Simulation summary

alpha-cristobalite SiO2 (101) (fluorine coverage: 4.9 atoms/nm²), one impact of a neutral 50 eV Ar atom, impinging along the normal, aimed 0.1 Å from the highest Si, with the line 0.72 Å from an F atom 1.3 Å over the top and 0.10 Å from an Si atom 0.1 Å under the top, surface at 0 K by r2SCAN molecular dynamics (remark: one trajectory, not a mean) -> maximum recoil energy Er,max of F slab atoms 23.04 eV
reaction AlH2(CH3)* → AlH2* + CH3* on Al/Cu-terminated η2-CuAl(001) (axes b < c < a) by harmonic transition-state theory on rev-vdW-DF2 (remark: this method missed its lab check on barriers) -> 200 °C forward rate constant, log10(k/s⁻¹) 4.1, 300 °C forward rate constant, log10(k/s⁻¹) 5.5, 400 °C forward rate constant, log10(k/s⁻¹) 6.5, log10 of the reverse rate coefficient in s⁻¹ per surface site at 300 °C, for unit coverages of the reacting species 6.6, log10 of the reactive uptake coefficient per gas-surface collision at T = 300 °C 0.0
Co(0001) with 4.8×10¹⁴ cm⁻² F adsorbed on the terrace, etch step *CoF + *F → CoF2(g) (the Co is an adatom, and takes F from the terrace), surface unit cell of 0.84 nm² by rev-vdW-DF2//r2SCAN+rVV10 (remark: not checked against measurements) -> energy barrier from the start of the reaction path 0.38 eV, transition-state energy relative to the adsorbed products 0.50 eV
amorphous 3:2:1 indium-gallium-zinc oxide, O atom (neighbours Ga at 1.81 Å (which has 4 O), Zn at 1.94 Å (3 O), In at 2.09 Å (5 O); 2.86 Å from the defect) at an O vacancy (charge 0; the missing O was bonded to 1 Ga and 3 Zn; nearest metals Zn at 1.6 Å, Ga at 1.7 Å, Zn at 2.3 Å, Zn at 2.5 Å and In at 3.2 Å), broadening width 1 eV, energies corrected to reproduce the experimental peak in ZnO by r2SCAN with half a core hole (remark: not checked against measurements; a learned potential made the glass) -> peak absorption cross section at the oxygen K edge (1st peak out of 3) 0.98 Mb, O K-edge XAS intensity at the top of peak 2 of 3 (as a cross section) 1.11 Mb, O K-edge NEXAFS cross section at the 3rd of 3 maxima 0.51 Mb
Pd(111) (clean surface), surface Pd atom (bonded to 9 Pd, and to C and Mo of the adsorbate; level with the adsorbate-free surface's top heavy atom; one of 2 alike) beside reacted Mo(CO)6 (split into C5MoO5 (on Pd) and CO (on Pd)), surface concentration Γ = 0.95 nm⁻² by RPBE ΔSCF on r2SCAN+rVV10 geometries (remark: its lab check passed, but had no case like this; other products may be lower) -> Pd 3d5/2 binding energy (referenced to the Fermi level, calibrated to one measured line) 335.57 eV, binding energy offset of the palladium 3d5/2 photoemission peak from the substrate's own peak 0.48 eV
reaction Ti(CH3CH(CH3)O)* → TiO* + CH3CHCH3* on N/Ti-terminated TiN(100) by RPBE//rev-vdW-DF2 (remark: this method puts whole depositions too far uphill) -> ΔEr (each adsorbed species calculated separately) -0.55 eV
amorphous GeSe, reaction Ge-Se + HF → Ge-F + H-Se of one molecule with one Ge-Se bond, lowest found in a search over such bonds by r2SCAN+rVV10 (remark: barely checked against measurements; a learned potential made the glass; probably about 0.2 eV too low, to judge by coupled cluster on molecules; the attacked bond doesn't fully break) -> ETS (vs. free gas + empty glass) 0.19 eV
the second transition state in the aqueous oxidation of the Si-Si bond of SiF3-SiH(SiH3)2 (a cluster model of silicon) by peracetic acid, 3 further explicit waters, etchant at 1 mol/L, multistep oxidation; at this point: 2 Si-O bonds form, Si-Si breaks and O-O breaks by ωB97M-V/SMD//B3LYP-D4 -> Si-Si Wiberg bond order (bond to the leaving group) 0.69, q_IAO(central Si) 1.75 e, IAO charge on the leaving Si -0.04 e, Wiberg index for the partially formed Si-O bond 0.04
an O vacancy near the interface of amorphous Al2O3 on ZnO(11-20), 3.8 Å into the ZnO from interface 1, total charge 0, reaction: the O vacancy + H2 → 2 H on its cations by HISS (remark: one path at one site in one model; not checked against measurements) -> forward reaction barrier 0.38 eV, ETS − EFS 1.91 eV, energy of reaction (final minus initial state) -1.53 eV
gaseous VS, name: vanadium monosulfide by G0W0@ωB97X-D3(BJ)//ωB97X-D3(BJ) (remark: not checked against measurements) -> binding energy of the occupied level numbered 7 from the HOMO, degenerate sets counted once 18.7 eV, binding energy of the occupied level numbered 8 from the HOMO, degenerate sets counted once 19.2 eV
H2O2/HCl oxidation of the Ge-H bond in the germanium cluster model Ge(GeH3)3-H, in water, 3 more explicit waters, c(etchant) = 1 mol/L, etchant preassembled, oxidation in one step by ωB97M-V/SMD//B3LYP-D4 (remark: this method missed its lab check) -> ΔG(separated reactants → reactant complex) at 25 °C 31.7 kJ/mol, ΔG‡ relative to separated reactants (Ge-O and H-O forming, Ge-H and O-O breaking, 25 °C) 123.1 kJ/mol, ΔG(separated reactants → product complex) at 25 °C -355.1 kJ/mol
nickel (Fm-3m), surface step with line direction [011] on the (100) plane, no reconstruction, monolayer-high by DFT (PBEsol) (remark: the same calculation in r2SCAN+rVV10 missed its lab check) -> step formation energy β per unit length extrapolated to infinite terrace width from 3.7–13.5 Å wide terraces 84.7 meV/Å
cobalt monoaluminide (Pm-3m), freestanding [100]-oriented nanowire, 2.11 nm in diameter,, 88-atom Al44Co44 repeat unit, axial transport at 300 K by r2SCAN on rescaled PBEsol geometries (remark: not checked against measurements; another spin state competes) -> ballistic Landauer conductance 23.0 G₀, area-normalized ballistic conductance 0.510 ×10¹⁵ S/m², specific ballistic conductance (G/A) divided by its bulk value 1.22, conductivity relative to bulk at the same constant relaxation time 1.06, G↑/(G↑ + G↓) in the ballistic limit (↑ = majority spin) 55 %
amorphous Al2O3 film with TaN(001) top and bottom electrodes and 4.8 × 10¹⁴ cm⁻² of extra oxygen, Ta atom (bonded to 5 N at 2.06 to 2.32 Å and 1 F at 2.21 Å; bonded to the added F; in the electrode's outer plane) at F on O's site (2.1 Å into the amorphous Al2O3 from the electrode's outer plane) in a stack by LAK ΔSCF on r2SCAN geometries (remark: atoms' shifts narrowly missed their lab check; one small model of the interface; the stack has a lower, rebuilt form) -> Fermi-referenced Ta 4f binding energy of the solid minus the vacuum-referenced value for TaF5 gas -11.19 eV, EB(Ta 4f) − mean EB(Ta 4f, defect-free electrode interior) 0.45 eV
Si3H8* splitting into SiH3SiH2* and SiH3* on the (112) facet of tetragonal MoSi2, Si-terminated, with 6.5 Br per nm² preadsorbed, 1.24 nm² surface supercell by rev-vdW-DF2 (remark: the layer has a lower arrangement that the search missed; the barrier may be too high, as the path starts above the reactants' lowest state; the surface itself rearranges; the layer rearranges into a higher form than its reference, and a lower one may exist) -> d(Si–Si) at the saddle point for the bond being cleaved 2.82 Å, magnitude of the imaginary frequency at the transition state in the rigid-slab approximation 115 cm-1, q_Bader(ads) at the TS 0.27 e, change in forward activation energy on including zero-point energy 0.01 eV
HfSiO4 (I41/amd), Nb on Si's site by r2SCAN with HSE06 band edges (remark: such peaks were too low in GaN; this method missed its lab check on levels) -> vertical emission energy for radiative hole capture by the 0 state 3.72 eV
hafnium mononitride (Fm-3m), K_Hf by PBEsol on r2SCAN geometries (remark: not checked against measurements) -> K impurity formation energy, referenced to bulk K and bulk Hf 4.21 eV
an extra In atom in amorphous Ru80P20, relaxed from the largest voids, mean over sites by RPBE on r2SCAN geometries (remark: the same calculation in r2SCAN missed its lab check; a learned potential made the glass; other atoms move most in some hops; single hops understate the barrier to diffusion) -> energy barrier of the most facile single hop 1.36 eV
TS of the protolysis Pt(OH)F5(g) + H2O(g) → Pt(OH)2F4(g) + HF(g), step 2 of the 2-step triplet mechanism by ωB97X-D3(BJ) -> H–F separation for the bond created by the reaction 0.95 Å, hydrogen-fluorine bond order from Mayer analysis for the bond that the reaction forms 0.87
cubic yttrium(III) oxide, Fe_Y, charge 0, spin 5/2, on the Y site with 6 O at a mean 2.28 Å, about S6 symmetry, nucleus: Y with 6 O at 2.24 to 2.34 Å, 3.97 Å from the atom with the most spin, mean of 6 alike by PBEsol on HSE06 geometries -> spin density integrated over the atom's Voronoi cell 0.005 electrons
B absorbed interstitially just under the Si-terminated ZrSi2(021) surface, axes c < a < b, 1.6×10¹⁴ B atoms/cm², most stable site at most 2.58 Å deep by rev-vdW-DF2 (remark: this method missed its lab check on pure metals; metastable, as a structure with a displaced host atom lies lower) -> absorption energy of B relative to BH3(g) − 3/2 H2(g) (negative = exothermic) 0.13 eV, E_rel with respect to B_ads 0.90 eV
aqueous-phase attack of the H2PO4⁻ ion that cleaves the Si–N bond of Si(NH2)2(OH)-NH2 (a cluster representing silicon nitride), plus 3 explicit H2O, etchant conc. 1 M, proceeding associatively by ωB97M-V/SMD//B3LYP-D4 (remark: this method missed its lab check; ωB97M-V's Si-N barriers are far below those from measured etch rates) -> free energy of activation ΔG_act (25 °C, max. rise from reactants or any prior minimum) 26.0 kJ/mol, per-bond log10 TST rate (rate in s⁻¹) for 1 M etchant at T = 25 °C 8.2, log10 k_Eyring (second order, per bond, k in L mol⁻¹ s⁻¹, dilute limit, 25 °C) 8.2
single Mn adatom on 3% biaxially tensile-strained Au(111) by transition-state theory on PBEsol with r2SCAN+rVV10's prefactor (remark: not checked against measurements; the prefactor is assumed, and may be tenfold off) -> exchange frequency per pathway with a surface atom at 25 °C 670000 s⁻¹, exchange frequency per pathway with a surface atom at 100 °C 1.5e+07 s⁻¹, exchange frequency per pathway with a surface atom at 250 °C 4.9e+08 s⁻¹, exchange frequency per pathway with a surface atom at 400 °C 3.4e+09 s⁻¹
bare rutile SnO2(110), ordered monolayer of the thiol C12H10S (R-SH → RS* + H*, R = biphenyl-4-yl, H* on a surface anion), packing density 4.66 molecules/nm², 2 per supercell by optB88-vdW on rev-vdW-DF2 geometries (remark: not checked against measurements; sensitive to the slab's thickness) -> energy of reaction per attached molecule starting from the unfunctionalised substrate and the gas (negative if downhill) -2.21 eV